DFT results

BiYO4 (No. 15) by r2SCAN (remark: without LO-TO splitting) => highest zone-center phonon 641 cm⁻¹